Cleavage along the (10-10) plane of Ti<sub>2</sub>AlC in P6<sub>3</sub>/mmc, no. 194 (MAX-phase structure, a corrugated cut whose sides interlock by 0.88 Å, with Al outermost on both sides) was studied in r2SCAN (remark: r2SCAN probably overstates the clean faces' magnetism; this cut was chosen for its relaxed work, and a flat one may break fewer bonds), where its energy per unit area to pull the two half-crystals rigidly apart by 1.05 Å equals 2.618 J m-2, its energy per unit area to pull the two half-crystals rigidly apart by 1.4 Å equals 3.305 J m-2, its energy per unit area to pull the two half-crystals rigidly apart by 1.9 Å equals 3.852 J m-2, its energy per unit area to pull the two half-crystals rigidly apart by 2.6 Å equals 4.150 J m-2, its energy per unit area to pull the two half-crystals rigidly apart by 3.6 Å equals 4.305 J m-2 and its energy per unit area to pull the two halves far apart without relaxation equals 4.409 J m-2. Within r2SCAN, cleavage along the (111) plane of AlAs in F-43m, no. 216 (interlayer spacing 2.46 Å at the cut, Al termination on one face and As on the other) is found to have an energy per unit area to pull the two half-crystals rigidly apart by 0.15 Å of 0.081 J m-2, an energy per unit area to pull the two half-crystals rigidly apart by 0.3 Å of 0.271 J m-2, an energy per unit area to pull the two half-crystals rigidly apart by 0.45 Å of 0.519 J m-2, an energy per unit area to pull the two half-crystals rigidly apart by 0.6 Å of 0.791 J m-2, an energy per unit area to pull the two half-crystals rigidly apart by 0.65 Å of 0.884 J m-2 and an energy per unit area to pull the two half-crystals rigidly apart by 0.8 Å of 1.160 J m-2. Within r2SCAN, cleavage along the (001) plane of CuAu in P4/mmm, no. 123 (L1_0 structure, cleaved between layers 1.79 Å apart into Cu- and Au-terminated surfaces) is found to have an energy per unit area to pull the two half-crystals rigidly apart by 0.15 Å of 0.078 J m-2, an energy per unit area to pull the two half-crystals rigidly apart by 0.3 Å of 0.268 J m-2, an energy per unit area to pull the two half-crystals rigidly apart by 0.45 Å of 0.519 J m-2, an energy per unit area to pull the two half-crystals rigidly apart by 0.6 Å of 0.801 J m-2, an energy per unit area to pull the two half-crystals rigidly apart by 0.8 Å of 1.168 J m-2 and an energy per unit area to pull the two half-crystals rigidly apart by 1.05 Å of 1.571 J m-2. Cleavage on the (111) plane of Pt3Ti in Pm-3m (L12 structure, cut between atomic planes 2.26 Å apart, with Pt and Ti outermost on both sides) was studied in r2SCAN, where its energy per unit area to pull the two half-crystals rigidly apart by 1.05 Å equals 2.597 J m-2, its energy per unit area to pull the two half-crystals rigidly apart by 1.4 Å equals 3.196 J m-2, its energy per unit area to pull the two half-crystals rigidly apart by 1.9 Å equals 3.629 J m-2, its energy per unit area to pull the two half-crystals rigidly apart by 2.6 Å equals 3.865 J m-2, its energy per unit area to pull the two half-crystals rigidly apart by 3.6 Å equals 3.968 J m-2 and its energy per unit area to pull the two halves far apart without relaxation equals 3.998 J m-2. Within r2SCAN, decohesion at a (001) layer of vanadium atoms substituting for molybdenum in MoSi<sub>2</sub> in I4/mmm, no. 139 (C11b structure, 2.44 V per nm² or 1 per 4 primitive cells of the plane, charge-neutral cell, cleaved between atomic planes 1.33 Å apart, Si-terminated on both sides) is found to have an energy per unit area to pull the two half-crystals rigidly apart by 2.2 Å of 4.620 J m-2 and an energy per unit area to pull the two halves far apart without relaxation of 4.980 J m-2. Cleavage through a sheet of interstitial H in the (01-12) plane of Al2O3 in R-3c (corundum-type structure, 4.1 H per nm² or 1 per primitive cell of the plane, neutral cell, cut between atomic planes 1.35 Å apart, with O outermost on both sides) was studied in r2SCAN, where its energy per unit area to pull the two half-crystals rigidly apart by 0.25 Å equals 0.520 J m-2, its energy per unit area to pull the two half-crystals rigidly apart by 0.39 Å equals 1.019 J m-2, its energy per unit area to pull the two half-crystals rigidly apart by 0.45 Å equals 1.239 J m-2, its energy per unit area to pull the two half-crystals rigidly apart by 0.65 Å equals 1.931 J m-2, its energy per unit area to pull the two half-crystals rigidly apart by 0.9 Å equals 2.631 J m-2 and its energy per unit area to pull the two half-crystals rigidly apart by 1.4 Å equals 3.477 J m-2. Cleavage along the (100) plane of Rh<sub>2</sub>Si in Pnma, no. 62 (Co<sub>2</sub>Si-type, b < a < c, cleaved between atomic layers 0.72 Å apart, both faces Rh-terminated) was studied in r2SCAN, where its energy per unit area to pull the two half-crystals rigidly apart by 1.4 Å equals 3.348 J m-2, its energy per unit area to pull the two half-crystals rigidly apart by 1.9 Å equals 4.102 J m-2, its energy per unit area to pull the two half-crystals rigidly apart by 2.6 Å equals 4.653 J m-2, its energy per unit area to pull the two half-crystals rigidly apart by 3.6 Å equals 4.922 J m-2 and its energy per unit area to pull the two halves far apart without relaxation equals 5.010 J m-2. Within PBEsol, cleavage along the (001) plane of FePd in P4/mmm, no. 123 (L1_0 structure, cleaved between layers 1.86 Å apart into Fe- and Pd-terminated surfaces) is found to have an energy per unit area to pull the two half-crystals rigidly apart by 0.15 Å of 0.130 J m-2, an energy per unit area to pull the two half-crystals rigidly apart by 0.3 Å of 0.438 J m-2, an energy per unit area to pull the two half-crystals rigidly apart by 0.45 Å of 0.847 J m-2, an energy per unit area to pull the two half-crystals rigidly apart by 0.6 Å of 1.300 J m-2, an energy per unit area to pull the two half-crystals rigidly apart by 0.8 Å of 1.905 J m-2 and an energy per unit area to pull the two half-crystals rigidly apart by 1.05 Å of 2.585 J m-2. Within r2SCAN, cleavage along the (100) plane of BaSnO<sub>3</sub> in Pm-3m, no. 221 (cubic perovskite, interplanar spacing 2.07 Å at the cleavage plane, asymmetric termination with Ba+O on one face and Sn+O on the other) is found to have an energy per unit area to pull the two half-crystals rigidly apart by 1.05 Å of 1.564 J m-2, an energy per unit area to pull the two half-crystals rigidly apart by 1.4 Å of 1.896 J m-2, an energy per unit area to pull the two half-crystals rigidly apart by 1.9 Å of 2.170 J m-2, an energy per unit area to pull the two half-crystals rigidly apart by 2.6 Å of 2.345 J m-2 and an energy per unit area to pull the two half-crystals rigidly apart by 3.6 Å of 2.428 J m-2. Within r2SCAN, cleavage along the (100) plane of CuPd in Pm-3m, no. 221 (interlayer spacing 1.49 Å at the cut, Cu termination on one face and Pd on the other) is found to have an energy per unit area to pull the two half-crystals rigidly apart by 0.15 Å of 0.089 J m-2, an energy per unit area to pull the two half-crystals rigidly apart by 0.3 Å of 0.313 J m-2, an energy per unit area to pull the two half-crystals rigidly apart by 0.45 Å of 0.607 J m-2, an energy per unit area to pull the two half-crystals rigidly apart by 0.6 Å of 0.947 J m-2, an energy per unit area to pull the two half-crystals rigidly apart by 0.65 Å of 1.063 J m-2 and an energy per unit area to pull the two half-crystals rigidly apart by 0.8 Å of 1.410 J m-2. Within r2SCAN, cleavage fracture on a (111) plane decorated with Mn_Co substitutional defects in CoSi<sub>2</sub> in Fm-3m, no. 225 (fluorite-type structure, 2.05 Mn per nm² (1 per 4 primitive surface cells), charge-neutral cell, cleaved between atomic planes 1.53 Å apart, Si-terminated on both sides) is found to have an energy per unit area to pull the two half-crystals rigidly apart by 0.25 Å of 0.405 J m-2, an energy per unit area to pull the two half-crystals rigidly apart by 0.45 Å of 0.990 J m-2, an energy per unit area to pull the two half-crystals rigidly apart by 0.65 Å of 1.566 J m-2, an energy per unit area to pull the two half-crystals rigidly apart by 0.9 Å of 2.169 J m-2, an energy per unit area to pull the two half-crystals rigidly apart by 1.4 Å of 2.899 J m-2 and an energy per unit area to pull the two half-crystals rigidly apart by 2.2 Å of 3.212 J m-2. Within r2SCAN, cleavage along the (001) plane of TiGe<sub>2</sub> in Fddd, no. 70 (structure type C54, axis convention c > a > b, cut across a 2.19 Å interlayer gap, each face ending in both Ti and Ge atoms) is found to have an energy per unit area to pull the two half-crystals rigidly apart by 1.4 Å of 2.777 J m-2, an energy per unit area to pull the two half-crystals rigidly apart by 1.9 Å of 3.116 J m-2, an energy per unit area to pull the two half-crystals rigidly apart by 2.6 Å of 3.322 J m-2, an energy per unit area to pull the two half-crystals rigidly apart by 3.6 Å of 3.419 J m-2 and an energy per unit area to pull the two halves far apart without relaxation of 3.457 J m-2.